Calculated properties

At the DFT-r2SCAN level, SnAl2Rb2Si (P4mm, tetragonal) shows an Im ε_inter at ħω = 0.5 eV of 1.4, an Im ε_inter at ħω = 0.75 eV of 2.9, an Im ε_inter at ħω = 1 eV of 4.1, an Im ε_inter at ħω = 1.25 eV of 5.6, an Im ε_inter at ħω = 1.5 eV of 6.0 and an Im ε_inter at ħω = 2 eV of 7.5. At the DFT-r2SCAN level, ScMnSn (P-62m) shows a DOS at EF of 0.66 per eV per atom. At the r2SCAN+rVV10 shifted to the HSE06 gap level, EuAl2Se2S2 (Cccm) shows a real part of the refractive index for E ∥ a at 589 nm of 2.22, a real part of the refractive index for E ∥ b at 589 nm of 2.15 and a refractive index along the c axis at 589 nm of 2.19. According to r2SCAN+U, Fe3Mn2Li5O10 (P-1, triclinic) has a mean atomic volume of 9 A^3/atom. According to r2SCAN+rVV10, TiZnRb2S4 (Fddd, orthorhombic) has a hole eff. mass (a direction) of 1.2 m0, a hole mass along the b-axis of 1.5 m0 and a mh* (∥ c) of 44 m0. According to DFT-r2SCAN, 119Sn Mössbauer spectroscopy of SnRuSc (P4/nmm, tetragonal) has a Sn isomer shift δ (vs. CaSnO3 or SnO2) of 1.71 mm/s, a ΔEQ(Sn) of 0.37 mm/s, a Vzz at the Sn nucleus of -4.52 ×10²¹ V/m² and an asymmetry parameter η of the Sn EFG tensor of 0.00. According to r2SCAN+rVV10, NpPdTlTe3 (P21/m, monoclinic) has a Np-site μ_spin magnitude (incl. SOC) of 3.38 μ_B. At the DFT-r2SCAN level, Mg3RhGa4 (C2/m) shows a mean net atomic charge of Mg from Bader analysis of 1.52 e, a mean net atomic charge of Rh from Bader analysis of -1.45 e and a mean net atomic charge of Ga from Bader analysis of -0.78 e. According to DFT-r2SCAN, In2Mg2Ca3 (Immm, orthorhombic) has a reflectivity (450 nm) of 52 %, a reflectivity (550 nm) of 69 %, a reflectivity (633 nm) of 69 % and a reflectivity (650 nm) of 68 %. At the DFT-r2SCAN level, IrCo3Ti4 (R-3m, rhombohedral) shows a K0 of 181 GPa. At the DFT-r2SCAN level, GaSm2SbO7 (Imma, orthorhombic) shows an electron effective mass m* of 0.38 m0. According to DFT-r2SCAN, NiHfP (P-6m2, hexagonal) has an Im ε_inter at ħω = 0.5 eV of 4.8, an Im ε_inter at ħω = 0.75 eV of 5.2, an Im ε_inter at ħω = 1 eV of 9.1, an Im ε_inter at ħω = 1.25 eV of 13, an Im ε_inter at ħω = 1.5 eV of 19 and an Im ε_inter at ħω = 2 eV of 12. According to DFT-r2SCAN, GaFe6Ti (Cmmm, orthorhombic) has an Im ε_inter at ħω = 3 eV of 19 and an Im ε_inter at ħω = 5 eV of 7.2. According to DFT-r2SCAN, Sn3In3Au4 (Cm, monoclinic) has a real part ε1 of the complex permittivity for 633 nm light of -26 and an absorptive part ε2 of the complex permittivity for 633 nm light of 26. At the DFT-r2SCAN level, Sn3InY4 (Pmm2, orthorhombic) shows a formation energy from the elements of -0.8 eV/atom. According to DFT-r2SCAN, RhNi2Mg8 (C2/m, monoclinic) has a modulus of rigidity of 26.3 GPa, an elastic modulus of 69.6 GPa, a ν of 0.32, a D_calc of 3.66 g/cm3, a K of 65.2 GPa and a universal anisotropic index of 5.9. At the r2SCAN+U level, VAlTlF6 (Imma, orthorhombic) shows a computed minimum direct band gap of 1.71 eV and a computed Eg^SOC of 1.35 eV. According to r2SCAN+rVV10, TaCuBaS4 (P21/m, monoclinic) has a mean atomic volume of 24 A^3/atom. According to r2SCAN+U+rVV10, Ag2NiI4 (Fmm2) has a computed band gap of 1.1 eV. According to DFT-r2SCAN, Ga3InSr (Cmcm, orthorhombic) has a mean Bader basin volume V_Bader of Sr of 19.9 Å^3, a mean Bader basin volume V_Bader of In of 26.3 Å^3 and a mean Bader basin volume V_Bader of Ga of 24.1 Å^3. According to r2SCAN+rVV10 shifted to the HSE06 gap, C5H9O4PS (Pna21, orthorhombic) has a real part of the refractive index for E ∥ a at 589 nm of 1.70, a real part of the refractive index for E ∥ b at 589 nm of 1.63 and a refractive index along the c axis at 589 nm of 1.73. At the DFT-r2SCAN level, Zn12Ag5Ca2 (R-3m, rhombohedral) shows a real part ε1 of the complex permittivity for 633 nm light of -18 and an absorptive part ε2 of the complex permittivity for 633 nm light of 13. At the DFT-r2SCAN level, BaPdAg2In4 (R-3m) shows a barium 5d density of states at the Fermi energy per eV per barium atom of 0.56, a palladium 4d density of states at the Fermi energy per eV per palladium atom of 0.21, a silver 4d density of states at the Fermi energy per eV per silver atom of 0.060, an indium 5s density of states at the Fermi energy per eV per indium atom of 0.051 and an indium 5p density of states at the Fermi energy per eV per indium atom of 0.46. According to r2SCAN with spin–orbit coupling, Pd2KS3 (R-3m, rhombohedral) has a valence-band spin splitting of 0.00 meV, an α (VB spin splitting) of 0.00 eV Å, a conduction-band spin splitting Δc of 0.00 meV and a spin-splitting coefficient αCB of 0.00 eV Å. According to r2SCAN+rVV10, La2AsSe (R-3m, rhombohedral) has a reflection dip wavelength λ_dip of 390 nm and a reflectivity at the dip of 24 %. At the DFT-r2SCAN level, Rh3HfSi2 (C2/m, monoclinic) shows a formation energy from the elements of -0.9 eV/atom. According to r2SCAN+rVV10 shifted to the HSE06 gap, TiPt2S6 (C2/m, monoclinic) has a computed blueshift of the absorption onset from the bandgap of 0.26 eV, an absorption threshold for vertical transitions at α = 10 μm⁻¹ of 1.74 eV and an ideal solar cell efficiency η (thickness L = 0.5 μm, direct absorption) of 26.9 %. According to DFT-r2SCAN, Co4La8Sr (I4/m, tetragonal) has a DOS at EF of 0.87 per eV per atom. According to r2SCAN+U, IrCoAgO6 (P-31c, trigonal) has a product of resistivity and electron mean free path along the least favourable axis of 39.8 ×10⁻¹⁶ Ω m². According to DFT-r2SCAN, Ga4Ir3Ru (I4/mmm, tetragonal) has a L* value of 72, a CIELAB a* of 2, a b* of -2 and a C* (CIELAB color) of 2. At the DFT-r2SCAN level, Sn2Pt3Ni3 (Pmmm, orthorhombic) shows a total DOS at the Fermi energy calculated with SOC of 0.36 per eV per atom. According to DFT-r2SCAN, Pd3NiTi2ZrAs4 (Pm, monoclinic) has a minimum nickel–arsenic bond distance d_min of 2.38 Å, a minimum palladium–arsenic bond distance d_min of 2.42 Å, a minimum titanium–arsenic bond distance d_min of 2.52 Å and a minimum zirconium–arsenic bond distance d_min of 2.68 Å.